First-principles data

HSE06 predicts that Co_Al in α-alumina (total magnetic moment 2 μB for q = 0 and 3 μB for q = -1, metastable configuration at q = 0) (remark: a lower electronic state was found; such values missed their lab check) has an emission width at 0 K (electron capture at charge 0) of 0.76 eV and an emission width at 0 K (hole capture at charge -1) of 0.69 eV. PBEsol on HSE06 geometries predicts that the (Mg_Al + Zn_Al) complex in wurtzite aluminum nitride (charge -1, spin 1/2, about Cs symmetry, nucleus: N with 4 Al at 1.88 to 1.90 Å, 2.95 Å from the atom with the most spin, mean of 2 alike) has an isotropic ¹⁴N hyperfine coupling a of 1.00 MHz, an axial ¹⁴N hyperfine coupling b (A∥ = a + 2b) of 1.51 MHz and a net spin on the atom (in its Voronoi cell) of 0.027 electrons. HSE06 on r2SCAN geometries predicts that an O atom (bonded to 1 In and 2 Ga; 2.81 Å from the defect) at an O vacancy holding one H (charge +1; as H on metal; the missing O was bonded to 2 In and 1 Ga; nearest metals In at 1.9 Å, In at 2.1 Å, Ga at 2.7 Å, Ga at 3.1 Å and Ga at 3.4 Å) in amorphous InGaZnO_x (In/Ga/Zn molar ratio 3/2/1) (remark: such values missed their lab check; a learned potential made the glass) has a quadrupole coupling C_Q of ¹⁷O of 6.18 MHz. ωB97X-D3(BJ) gives the vapor-phase conversion of NbH3Cl2 and SiH4 into NbH4Cl and SiH3Cl by exchange of ligands a Nb-Cl distance (reacting bond in the first reactant) of 2.26 Å, a Nb-Cl Mayer bond order (reacting bond in the first reactant) of 1.11, a Hirshfeld charge on the Nb in the first reactant of 0.62 e, a Si-H distance (reacting bond in the second reactant) of 1.48 Å, a Si-H Mayer bond order (reacting bond in the second reactant) of 0.96 and a Hirshfeld charge on the Si in the second reactant of 0.29 e. r2SCAN-D4/SMD//B3LYP-D4 predicts that HF-induced splitting of Hf(OH)3-OHf(OH)3 (HfO2 model cluster) at its Hf–O bond under aqueous conditions (1 M etchant, 2 more waters treated explicitly, bond from the metal to the incoming group forms first) (remark: this method missed its lab check; the metal has fewer neighbors than in many solids, so may react far more easily than its film; the metal may hold too few waters; ωB97M-V's barriers on metals are below measured ones; forms with a further bridge, which can be much lower, were left out) has a Gibbs energy barrier at 25 °C (largest rise from the reactants or any minimum reached first) of 47.0 kJ/mol and a log10 of the Eyring rate per bond in s⁻¹ (25 °C, 1 mol/L of etchant) of 4.6. r2SCAN on r2SCAN+rVV10 geometries predicts that a C atom (bonded to 3 H and C; 2.7 Å above the adsorbate-free surface's top heavy atom) of intact adsorbed W(NtBu)2(NMe2)2 on clean C54-TiSi2(001) slab (surface concentration Γ = 0.64 nm⁻²) (remark: the thin slab distorts; the surface is metastable, as it has a lower form; partly dissociated, with a bond stretched by over 18%; a bond of the surface opens) has a Bader charge of C (ground state) of -0.06 e, a Bader charge of C (with the core hole, counting its charge) of -1.11 e and an adsorbate's gain of Bader electrons with the core hole (which overstates the charge transfer) of 0.53. rev-vdW-DF2 gives CH3CHCH adsorbed on Ni/Si-terminated NiSi(010) (axes b < a < c) a net Bader charge on the adsorbate of -1.39 e, a work function change on adsorption (one adsorbate per 1.16 nm²) of -0.34 eV and a highest harmonic wavenumber of the adsorbate of 3007 cm-1. r2SCAN+rVV10 gives anatase-phase TiO2 with 1 B substituted for Ti and 1 H inserted interstitially in a cell of 16 formula units (minimum-energy configuration among those examined, symmetry P1, at zero applied stress) (remark: not checked against measurements) an effective coordination number of B of 3, a largest displacement of B from its ideal site of 1.13 Å, a largest displacement of O from its ideal site of 0.40 Å, a mean bond length of H of 0.996 Å, a shortest bond of H of 0.996 Å and an effective coordination number of H of 1. r²SCAN predicts that Cl_C in 4H-silicon carbide (#186) (4H polytype, charge +2, Cs symmetry, atom: the defect's Cl, with 4 Si as neighbours) has an on-site force constant (stiffest axis, with all other atoms held) of 11.4 eV/Å², an on-site force constant (middle axis, with all other atoms held) of 11.1 eV/Å² and an on-site force constant (softest axis, with all other atoms held) of 8.99 eV/Å². r2SCAN+rVV10 gives a gain peak (mostly the B-O stretch of O bonded to B and Si) in the infrared difference spectrum (after less before, reacting groups only, field normal to the surface, 20 cm-1 line width) of the step O-H* + BCl3 → O-BCl2* + HCl on Q³ α-cristobalite SiO2(101) surface (4.9 SiOH nm⁻²) (cell area 1.6 nm²) (remark: not checked against measurements; the product may have lower forms) an infrared intensity gained (per cell, as that of one line of the same height) of 400 km/mol. r2SCAN molecular dynamics gives one impact of a neutral 15 eV Ar atom on Si0.5Ge0.5(100)-p(2×2) (clean, buckled dimers) (perpendicular incidence, impact site 0.1 Å from the centre of the largest hollow among the top atoms, path missing Ge (2.9 Å below the top) by 0.51 Å and Ge (4.3 Å below the top) by 1.52 Å, slab temperature 0 K, depth origin at the host's highest atom, increasing downward) (remark: one trajectory, not a mean) a depth of the projectile (at 1.3 fs) of -2.14 Å, a depth of the projectile (at 8.9 fs) of -1.49 Å, a depth of the projectile (at 16.6 fs) of -0.84 Å, a depth of the projectile (at 24.4 fs) of -0.19 Å, a depth of the projectile (at 32.7 fs) of 0.45 Å and a depth of the projectile (at 45.8 fs) of 1.19 Å. HSE06-D3(BJ)//r2SCAN+rVV10 gives the reaction N-SiMe(NMe2)2* + NH3 → N-SiMe(NH2)(NMe2)* + HNMe2 (co-reactant's ligand exchange; following N-H* + SiMe(NMe2)3 → N-SiMe(NMe2)2* + HNMe2; the grafted Si is bonded to one NH of the surface) on NH2/NH-terminated β-Si3N4(0001) (6.0 and 6.0 nm⁻², respectively) (1.50 nm² supercell) a lowest unoccupied level of the slab (after the step, with any gaseous product gone, relative to vacuum) of -0.83 eV. HISS predicts that Fe on Si's site in Si2N2O (Cmc21) (net spin 4 μB at charge 0 and 5 μB at charge -1) (remark: this method missed its lab check) has a transition level above valence band (0/-1) of 1.35 eV and a transition level below conduction band (0/-1) of 6.08 eV. PBEsol predicts that the band of the antisymmetric deformation of CH3 bonded to Si (6 modes per cell) at the reacting site after the step O-H* + SiMe3(NMe2) → O-SiMe3* + HNMe2 on hydroxylated bixbyite Y2O3(111) slab carrying 3.1 bridge-bonded OH per nm² (cell area 1.9 nm²) (remark: not checked against measurements; the product may have lower forms) has an infrared intensity (per cell, field normal to the surface) of 8.3 km/mol. r²SCAN predicts that an O atom (bonded to 1 In, 2 Ga and 1 Zn; to 2 Ga and 1 Zn without the defect; 3.09 Å from the defect) at interstitial H (charge +1; as a hydroxyl; nearest metals Ga at 2.4 Å, Ga at 2.6 Å, Ga at 2.8 Å, In at 3.1 Å and Zn at 3.1 Å) in amorphous InGaZnO_x (In/Ga/Zn molar ratio 2/1/1) (remark: such values missed their lab check; a learned potential made the glass) has a quadrupole coupling C_Q of ¹⁷O of -3.75 MHz and a field-gradient asymmetry η of 0.17. DD-r2SCAN gives F on N's site next to In on Ga's site in wurtzite GaN (P63mc) (in its lowest form at each charge) (remark: not checked against measurements) a transition level above valence band (+2/0) of 2.59 eV, a pressure coefficient of the transition level's height above the valence band (+2/0) of -6 meV/GPa and a pressure coefficient of the transition level's depth below the conduction band (+2/0) of 43 meV/GPa.